Computed values

| Formula | Space group | Functional | Average volume per atom [Å³ per atom] |
|---|---|---|---|
| tetragonal InGaAlBP4 | I-4, No. 82 | GFN1-xTB (tight binding) | 20.0 |